Computed values

## TaWAl6 [P-6m2], on the lattice of TaWCu6
WC results
D(E) averaged from about 0.2 eV below to about 0.2 eV above EF: 0.442 states/eV per atom

## trigonal TaCoTi [P3m1, No. 156]
MACE-MPA-0 (machine-learned potential) results
formation enthalpy: -0.01 eV atom⁻¹

## trigonal TiPt₄Te₆Se₄ [P3m1, No. 156], (0001) plane strained biaxially by +2.4%
rev-vdW-DF2 results
out-of-plane strain ε⊥ for the (0001) orientation: -3.024 %

## monoclinic ordered Ge₀.₇₅Si₀.₂₅O₂ [C2/m, No. 12]
r2SCAN results
hole effective mass mh* harmonically averaged over directions: 1.291 m_e